First-principles data

optB88-vdW run on LuGaSn2 [P4/nmm] (remark: doubtful: it includes the strain energy of another functional's geometry) finished: formation energy = -0.32 eV/atom
DFT-LDA run on cubic LiZrRhGe [F-43m, no. 216] finished: volume = 14.5 Å³/atom
r2SCAN+rVV10 run on Pb2Sn6Se7S [Cm], +2% biaxial strain in the (010) plane finished: lattice constant a = 12.94 Å, lattice constant b = 8.380 Å, lattice constant c = 8.797 Å, density = 6.399 g/cm³, mean distance to the nearest neighbour = 2.725 Å, shortest distance from Se to its first shell of neighbours = 2.692 Å
TM run on monoclinic ordered RbSr0.5Ca0.5As0.5P0.5 [Pm, no. 6], uniaxial strain ∥ [100]: -1.5% finished: hole mass (harmonic mean over directions) = 1.035 m_e